{"compound": "OH⁻-mediated Si–Ge bond scission in the SiGe model cluster SiH(GeH3)(OH)-GeH3 in water", "system": "3 further explicit waters, etchant at 1 mol/L, associative path", "method": "PBE0-D3(BJ)/SMD//B3LYP-D4", "remark": "this method missed its lab check", "ΔG_RC relative to isolated reactants (T = 25 °C) [kJ mol⁻¹]": -16.4, "activation free energy ΔG‡ from the isolated reactants to TS1 at 25 °C (H transfer with formation of the Si-O bond) [kJ mol⁻¹]": 42.6, "free-energy difference at 25 °C (first intermediate, an adduct, minus separated reactants) [kJ mol⁻¹]": 6.6, "free energy of the second transition state (Si–Ge bond breaking) relative to the isolated reactants at 25 °C [kJ mol⁻¹]": 18.5, "G_rel of intermediate 2 after bond scission and attachment of a new group to the center (25 °C, reference: separated reactants) [kJ mol⁻¹]": -21.3, "TS3 free energy referenced to the free reactants (H transfer, 25 °C) [kJ mol⁻¹]": -10.9}
{"compound": "oxidation of the Si-Sn bond in the SiGeSn cluster model SiF3-SnH3 by aqueous peracetic acid", "system": "3 further explicit waters, etchant at 1 mol/L, multistep oxidation", "method": "ωB97M-V/SMD//B3LYP-D4", "remark": "this method missed its lab check", "ΔG_RC relative to isolated reactants (T = 25 °C) [kJ mol⁻¹]": 27.2, "Gibbs free energy of the first transition state (Si-O bond formation and 2 H transfers) relative to the separated reactants at 25 °C [kJ mol⁻¹]": 36.7, "ΔG_IM relative to the sum of the isolated reactants (adduct intermediate, T = 25 °C) [kJ mol⁻¹]": 24.8, "Gibbs energy of the second transition state relative to the separated reactants (Sn-O forms, Si-Sn breaks, O-O breaks and 2 H transfers, 25 °C) [kJ/mol]": 41.0, "relative Gibbs energy of the post-reaction complex (25 °C, separated reactants as zero) [kJ mol⁻¹]": -469.1}
{"compound": "the aqueous cleavage of the Si-Ge bond of SiH2(OH)-Ge(SiH3)3 (a cluster model of SiGe) by F⁻", "system": "3 further explicit waters, etchant at 1 mol/L, associative path", "method": "ωB97M-V/C-PCM//B3LYP-D4", "remark": "this method missed its lab check", "ΔG_RC relative to isolated reactants (T = 25 °C) [kJ mol⁻¹]": 19.2, "Gibbs free energy of the first transition state (Si-F bond formation) relative to the separated reactants at 25 °C [kJ mol⁻¹]": 36.2, "free-energy difference at 25 °C (first intermediate, an adduct, minus separated reactants) [kJ mol⁻¹]": 11.8, "free energy of the second transition state (Si–Ge bond breaking) relative to the isolated reactants at 25 °C [kJ mol⁻¹]": 45.1, "G_rel of intermediate 2 after bond scission and attachment of a new group to the center (25 °C, reference: separated reactants) [kJ mol⁻¹]": -17.8, "TS3 free energy referenced to the free reactants (H transfer, 25 °C) [kJ mol⁻¹]": 9.1}
{"compound": "hydrolysis of the Si–N bond in the silicon nitride cluster model Si(NH2)(OH)2-N(SiH3)2 by water in aqueous solution", "system": "3 further explicit waters, in pure water, associative path", "method": "PBE0-D3(BJ)/SMD//B3LYP-D4", "remark": "this method missed its lab check", "ΔG_RC relative to isolated reactants (T = 25 °C) [kJ mol⁻¹]": 8.2, "Gibbs free energy of the first transition state (Si-O bond formation and 2 H transfers) relative to the separated reactants at 25 °C [kJ mol⁻¹]": 54.1, "free-energy difference at 25 °C (first intermediate, an adduct, minus separated reactants) [kJ mol⁻¹]": 4.3, "Gibbs free energy of the second intermediate (adduct) relative to the separated reactants at 25 °C [kJ mol⁻¹]": 53.7, "relative Gibbs energy of the post-reaction complex (25 °C, separated reactants as zero) [kJ mol⁻¹]": -30.6}
{"compound": "aqueous cleavage of the B-O bond of B(OH)2-OSi(OH)3 (a cluster model of borosilicate glass) by HF with H3PO4", "system": "3 further explicit waters, etchant at 1 mol/L, its parts already together, associative path", "method": "ωB97M-V/C-PCM//B3LYP-D4", "remark": "this method missed its lab check", "ΔG_RC relative to isolated reactants (T = 25 °C) [kJ mol⁻¹]": 30.7, "Gibbs free energy of the first transition state (B-F bond formation) relative to the separated reactants at 25 °C [kJ mol⁻¹]": 42.4, "free-energy difference at 25 °C (first intermediate, an adduct, minus separated reactants) [kJ mol⁻¹]": 33.1, "Gibbs free energy change from the isolated reactants to the second transition state (hydrogen transfer) at 25 °C [kJ mol⁻¹]": 31.8, "Gibbs free energy of the second intermediate (adduct) relative to the separated reactants at 25 °C [kJ mol⁻¹]": 33.8, "free energy at 25 °C of the third activated complex (cleavage of the B-O bond) with the separated reactants taken as zero [kJ mol⁻¹]": 56.9}
{"compound": "aqueous cleavage of the Si-O bond of Si(OH)-O at a corner of the cube Si8O12, whose other corners bear H (a cluster model of SiO2) by OH⁻", "system": "3 further explicit waters, etchant at 1 mol/L, associative path", "method": "r2SCAN-D4/SMD//B3LYP-D4", "remark": "this method missed its lab check", "ΔG_RC relative to isolated reactants (T = 25 °C) [kJ mol⁻¹]": -23.2, "activation free energy ΔG‡ from the isolated reactants to TS1 at 25 °C (H transfer with formation of the Si-O bond) [kJ mol⁻¹]": 44.5, "ΔG_IM relative to the sum of the isolated reactants (adduct intermediate, T = 25 °C) [kJ mol⁻¹]": 7.3, "free energy of the second transition state (Si–O bond breaking) relative to the isolated reactants at 25 °C [kJ mol⁻¹]": 28.3, "relative Gibbs energy of the post-reaction complex (25 °C, separated reactants as zero) [kJ mol⁻¹]": -33.6}
{"compound": "the aqueous oxidation of the Si-H bond of SiH(SiH3)2-H (a cluster model of silicon) by H2O2 with H3O⁺", "system": "3 further explicit waters, etchant at 1 mol/L, its parts already together, one-step oxidation", "method": "ωB97M-V/SMD//B3LYP-D4", "remark": "this method missed its lab check", "ΔG_RC relative to isolated reactants (T = 25 °C) [kJ mol⁻¹]": 21.3, "relative Gibbs energy of the post-reaction complex (25 °C, separated reactants as zero) [kJ mol⁻¹]": -390.3}
{"compound": "Si-Si bond cleavage in SiH(SiH3)2-SiH3 (a cluster model of silicon) by F⁻ in aqueous solution", "system": "3 further explicit waters, etchant at 1 mol/L, direct path with no adduct", "method": "LC-ωPBE-D3(BJ)/SMD//B3LYP-D4", "remark": "this method missed its lab check", "ΔG_RC relative to isolated reactants (T = 25 °C) [kJ mol⁻¹]": 34.4, "Gibbs energy of the first transition state relative to the separated reactants (Si-F forms, Si-O forms and Si-Si breaks, 25 °C) [kJ/mol]": 138.3, "Gibbs free energy of the intermediate (bond cleaved, new group on the central atom) relative to the separated reactants at 25 °C [kJ mol⁻¹]": 130.8, "Gibbs free energy change from the isolated reactants to the second transition state (hydrogen transfer) at 25 °C [kJ mol⁻¹]": 131.5, "relative Gibbs energy of the post-reaction complex (25 °C, separated reactants as zero) [kJ mol⁻¹]": 2.5}
{"compound": "B-O bond-breaking reaction in wet etching of borosilicate glass (modeled as a B(OH)2-OSi(OH)3 cluster) by aqueous HF", "system": "3 further explicit waters, etchant at 1 mol/L, associative path", "method": "LC-ωPBE-D3(BJ)/SMD//B3LYP-D4", "remark": "this method missed its lab check", "ΔG_RC relative to isolated reactants (T = 25 °C) [kJ mol⁻¹]": 17.6, "activation free energy ΔG‡ from the isolated reactants to TS1 at 25 °C (H transfer with formation of the B-F bond) [kJ mol⁻¹]": 52.5, "free-energy difference at 25 °C (first intermediate, an adduct, minus separated reactants) [kJ mol⁻¹]": 20.7, "Gibbs free energy of the second intermediate (adduct) relative to the separated reactants at 25 °C [kJ mol⁻¹]": 32.2, "free energy at 25 °C of the third activated complex (cleavage of the B-O bond) with the separated reactants taken as zero [kJ mol⁻¹]": 47.0, "relative Gibbs energy of the post-reaction complex (25 °C, separated reactants as zero) [kJ mol⁻¹]": 18.8}
{"compound": "the aqueous cleavage of the Si-Cl bond of SiCl3-Cl by HF", "system": "3 further explicit waters, etchant at 1 mol/L, associative path", "method": "PBE0-D3(BJ)/SMD//B3LYP-D4", "remark": "this method missed its lab check", "ΔG_RC relative to isolated reactants (T = 25 °C) [kJ mol⁻¹]": 34.9, "Gibbs free energy of the first transition state (Si-F bond formation and 2 H transfers) relative to the separated reactants at 25 °C [kJ mol⁻¹]": 61.9, "ΔG_IM relative to the sum of the isolated reactants (adduct intermediate, T = 25 °C) [kJ mol⁻¹]": 4.3, "free energy of the second transition state (Si–Cl bond breaking) relative to the isolated reactants at 25 °C [kJ mol⁻¹]": 15.0, "relative Gibbs energy of the post-reaction complex (25 °C, separated reactants as zero) [kJ mol⁻¹]": -5.9}
{"compound": "Al-N cleavage by H3PO4(aq) in a model of AlN in alkali (cluster: [Al(OH)3-NH2]⁻)", "system": "3 further explicit waters, etchant at 1 mol/L, a path on which the metal first binds the new group", "method": "LC-ωPBE-D3(BJ)/SMD//B3LYP-D4", "remark": "this method missed its lab check; includes the metal's uptake of water; the metal may hold too few waters", "ΔG_RC relative to isolated reactants (T = 25 °C) [kJ mol⁻¹]": -96.5, "Gibbs free energy of the first transition state (Al-O bond formation) relative to the separated reactants at 25 °C [kJ mol⁻¹]": -85.0, "free energy at 25 °C of the intermediate with the bond unbroken and a new non-aqua ligand on the metal centre, relative to the isolated reactants [kJ mol⁻¹]": -117.3, "free energy of the second transition state (Al–N bond breaking) relative to the isolated reactants at 25 °C [kJ mol⁻¹]": -92.0, "relative Gibbs energy of the post-reaction complex (25 °C, separated reactants as zero) [kJ mol⁻¹]": -139.0}
{"compound": "oxidation of the Si-Sn bond in the SiGeSn cluster model Si(OH)3-SnH3 by aqueous peracetic acid", "system": "3 further explicit waters, etchant at 1 mol/L, multistep oxidation", "method": "r2SCAN-D4/SMD//B3LYP-D4", "remark": "this method missed its lab check", "ΔG_RC relative to isolated reactants (T = 25 °C) [kJ mol⁻¹]": 8.7, "Gibbs free energy of the first transition state (Si-O bond formation) relative to the separated reactants at 25 °C [kJ mol⁻¹]": 64.2, "free-energy difference at 25 °C (first intermediate, an adduct, minus separated reactants) [kJ mol⁻¹]": 48.8, "ΔG(TS2, Si–Sn cleavage + H transfer) vs. separated reactants at 25 °C [kJ mol⁻¹]": 46.7, "G_rel of intermediate 2 after bond scission and attachment of a new group to the center (25 °C, reference: separated reactants) [kJ mol⁻¹]": 9.3, "Gibbs energy of the third transition state relative to the separated reactants (Sn-O forms and O-O breaks, 25 °C) [kJ/mol]": 13.5}
{"compound": "Ge–Ge bond rupture on HF2⁻ attack in aqueous medium (germanium represented by the cluster Ge(GeH3)3–GeH3)", "system": "3 further explicit waters, etchant at 1 mol/L, direct path with no adduct", "method": "LC-ωPBE-D3(BJ)/SMD//B3LYP-D4", "remark": "this method missed its lab check", "ΔG_RC relative to isolated reactants (T = 25 °C) [kJ mol⁻¹]": 28.5, "Gibbs free energy of the intermediate (bond cleaved, new group on the central atom) relative to the separated reactants at 25 °C [kJ mol⁻¹]": 177.5, "TS2 free energy vs. free reactants (2 H transfers, 25 °C) [kJ mol⁻¹]": 181.7, "relative Gibbs energy of the post-reaction complex (25 °C, separated reactants as zero) [kJ mol⁻¹]": 52.2}
{"compound": "aqueous cleavage of the Si-O bond of SiH-O at a corner of the cage Si4O6, whose other corners bear H (a cluster model of hydrogen silsesquioxane) by HF", "system": "3 further explicit waters, etchant at 1 mol/L, associative path", "method": "LC-ωPBE-D3(BJ)/SMD//B3LYP-D4", "remark": "this method missed its lab check", "ΔG_RC relative to isolated reactants (T = 25 °C) [kJ mol⁻¹]": 32.8, "activation free energy ΔG‡ from the isolated reactants to TS1 at 25 °C (H transfer with formation of the Si-F bond) [kJ mol⁻¹]": 39.9, "ΔG_IM relative to the sum of the isolated reactants (adduct intermediate, T = 25 °C) [kJ mol⁻¹]": 26.5, "relative Gibbs energy of the post-reaction complex (25 °C, separated reactants as zero) [kJ mol⁻¹]": -48.3}
{"compound": "OH⁻-mediated Si–Ge bond scission in the SiGe model cluster SiH(GeH3)2-GeH3 in water", "system": "3 further explicit waters, etchant at 1 mol/L, associative path", "method": "PBE0-D3(BJ)/SMD//B3LYP-D4", "remark": "this method missed its lab check", "ΔG_RC relative to isolated reactants (T = 25 °C) [kJ mol⁻¹]": 33.1, "Gibbs free energy of the first transition state (Si-O bond formation) relative to the separated reactants at 25 °C [kJ mol⁻¹]": 60.9, "free-energy difference at 25 °C (first intermediate, an adduct, minus separated reactants) [kJ mol⁻¹]": 35.2, "G_rel of intermediate 2 after bond scission and attachment of a new group to the center (25 °C, reference: separated reactants) [kJ mol⁻¹]": 34.2, "TS3 free energy referenced to the free reactants (H transfer, 25 °C) [kJ mol⁻¹]": 34.0, "relative Gibbs energy of the post-reaction complex (25 °C, separated reactants as zero) [kJ mol⁻¹]": -26.4}
{"compound": "wet-etch step in which aqueous HF2⁻ breaks the Si-H bond of SiGe (modeled as the cluster Si(GeH3)(SiH3)2-H)", "system": "3 further explicit waters, etchant at 1 mol/L, direct path with no adduct", "method": "PBE0-D3(BJ)/SMD//B3LYP-D4", "remark": "this method missed its lab check", "ΔG_RC relative to isolated reactants (T = 25 °C) [kJ mol⁻¹]": 32.6, "free energy barrier measured from the isolated reactants at 25 °C for forming Si–F and breaking Si–H with H transfer [kJ mol⁻¹]": 92.0, "relative Gibbs energy of the post-reaction complex (25 °C, separated reactants as zero) [kJ mol⁻¹]": -9.2}
{"compound": "HF2⁻-mediated Mo–O bond scission in the MoO3 model cluster MoO2(OH)-OMoO2OH in water", "system": "3 further explicit waters, etchant at 1 mol/L, a path on which the metal first binds the new group", "method": "ωB97M-V/C-PCM//B3LYP-D4", "remark": "this method missed its lab check; includes the metal's uptake of water; the metal may hold too few waters; forms with a further bridge, which can be much lower, were left out", "ΔG_RC relative to isolated reactants (T = 25 °C) [kJ mol⁻¹]": -26.2, "activation free energy ΔG‡ from the isolated reactants to TS1 at 25 °C (H transfer with formation of the Mo-F bond) [kJ mol⁻¹]": 2.9, "Gibbs free energy of the first intermediate (bond intact, new non-water ligand on the metal) relative to the separated reactants at 25 °C [kJ mol⁻¹]": -43.5, "free energy of the Mo–F bond-forming/H-transfer transition state TS2 at 25 °C relative to the reactants at infinite separation [kJ mol⁻¹]": -38.0, "Gibbs free energy of the second intermediate (bond intact, new non-water ligand on the metal) relative to the separated reactants at 25 °C [kJ mol⁻¹]": -67.0, "relative Gibbs energy of the post-reaction complex (25 °C, separated reactants as zero) [kJ mol⁻¹]": -9.7}
{"compound": "the aqueous oxidation of the Ge-H bond of GeH(GeH3)2-H (a cluster model of germanium) by H2SO5", "system": "3 further explicit waters, etchant at 1 mol/L, its parts already together, one-step oxidation", "method": "r2SCAN-D4/SMD//B3LYP-D4", "remark": "this method missed its lab check", "ΔG_RC relative to isolated reactants (T = 25 °C) [kJ mol⁻¹]": 26.7, "Gibbs free energy of the transition state (Ge–O and H–O formation, Ge–H and O–O cleavage) relative to the separated reactants at 25 °C [kJ mol⁻¹]": 62.1, "relative Gibbs energy of the post-reaction complex (25 °C, separated reactants as zero) [kJ mol⁻¹]": -357.4}
{"compound": "the aqueous cleavage of the Al-Sb bond of Al(OH)2(H2O)-SbH2 (a cluster model of AlSb) by acid hydrolysis with H3O⁺", "system": "3 further explicit waters, etchant at 1 mol/L, hydrolysis", "method": "r2SCAN-D4/SMD//B3LYP-D4", "remark": "this method missed its lab check; includes the metal's uptake of water; the metal may hold too few waters", "ΔG_RC relative to isolated reactants (T = 25 °C) [kJ mol⁻¹]": -17.8, "Gibbs energy of the first transition state relative to the separated reactants (Al-Sb breaks, 25 °C) [kJ/mol]": 19.4, "Gibbs energy of the intermediate relative to the separated reactants (with the bond broken and no new group other than water on the metal, 25 °C) [kJ/mol]": -5.2, "relative Gibbs energy of the post-reaction complex (25 °C, separated reactants as zero) [kJ mol⁻¹]": -82.7}
{"compound": "aqueous cleavage of the Sn-O bond of Sn(OH)3-OIn(OH)2(H2O) (a cluster model of an oxide of In, Ga, Zn or Sn, such as IGZO or ITO) by H2O2 (keeping its O-O bond)", "system": "3 further explicit waters, etchant at 1 mol/L, a path on which the metal first binds the new group", "method": "ωB97M-V/SMD//B3LYP-D4", "remark": "this method missed its lab check; includes the metal's uptake of water; the metal may hold too few waters; forms with a further bridge, which can be much lower, were left out", "ΔG_RC relative to isolated reactants (T = 25 °C) [kJ mol⁻¹]": -70.7, "Gibbs free energy of the first transition state (Sn-O bond formation) relative to the separated reactants at 25 °C [kJ mol⁻¹]": -62.0, "Gibbs free energy of the first intermediate (bond intact, new non-water ligand on the metal) relative to the separated reactants at 25 °C [kJ mol⁻¹]": -85.8, "Gibbs free energy of the second intermediate (bond intact, new non-water ligand on the metal) relative to the separated reactants at 25 °C [kJ mol⁻¹]": -89.2, "free energy at 25 °C of the third activated complex (cleavage of the Sn-O bond) with the separated reactants taken as zero [kJ mol⁻¹]": -46.5, "relative Gibbs energy of the post-reaction complex (25 °C, separated reactants as zero) [kJ mol⁻¹]": -47.2}
{"compound": "H2PO4⁻-mediated Si–O bond scission in the SiO2 model cluster Si(OSiH3)(OH)2-OSiH3 in water", "system": "3 further explicit waters, etchant at 1 mol/L, associative path", "method": "r2SCAN-D4/SMD//B3LYP-D4", "remark": "this method missed its lab check", "ΔG_RC relative to isolated reactants (T = 25 °C) [kJ mol⁻¹]": 4.7, "Gibbs free energy of the first transition state (Si-O bond formation) relative to the separated reactants at 25 °C [kJ mol⁻¹]": 42.4, "ΔG_IM relative to the sum of the isolated reactants (adduct intermediate, T = 25 °C) [kJ mol⁻¹]": 31.6, "ΔG(TS2, Si–O cleavage + H transfer) vs. separated reactants at 25 °C [kJ mol⁻¹]": 46.3, "relative Gibbs energy of the post-reaction complex (25 °C, separated reactants as zero) [kJ mol⁻¹]": 4.6}
{"compound": "acid hydrolysis of the Al–O bond in the Al2O3 cluster model AlF2(H2O)-OAl(OH)2(H2O) by aqueous H3O⁺", "system": "3 further explicit waters, etchant at 1 mol/L, hydrolysis", "method": "ωB97M-V/SMD//B3LYP-D4", "remark": "this method missed its lab check; includes the metal's uptake of water; the metal may hold too few waters; forms with a further bridge, which can be much lower, were left out", "ΔG_RC relative to isolated reactants (T = 25 °C) [kJ mol⁻¹]": -39.6, "transition-state Gibbs energy with respect to the separated reactants (Al–O scission, 25 °C) [kJ mol⁻¹]": 13.4, "relative Gibbs energy of the post-reaction complex (25 °C, separated reactants as zero) [kJ mol⁻¹]": -12.1}
{"compound": "Si–O bond cleavage by aqueous H2F3⁻ in the low-k organosilicate cluster model Si(OSiH3)2(CH3)-OSiH3", "system": "3 further explicit waters, etchant at 1 mol/L, associative path", "method": "ωB97M-V/SMD//B3LYP-D4", "remark": "this method missed its lab check", "ΔG_RC relative to isolated reactants (T = 25 °C) [kJ mol⁻¹]": 34.2, "Gibbs free energy of the first transition state (Si-F bond formation) relative to the separated reactants at 25 °C [kJ mol⁻¹]": 65.4, "ΔG_IM relative to the sum of the isolated reactants (adduct intermediate, T = 25 °C) [kJ mol⁻¹]": 61.8, "relative Gibbs energy of the post-reaction complex (25 °C, separated reactants as zero) [kJ mol⁻¹]": 24.2}